First-principles data

Calculations on C6H8B2O4 (space group P-1) with rVV10 yield a theoretical direct gap E_g,dir of 3.271 eV.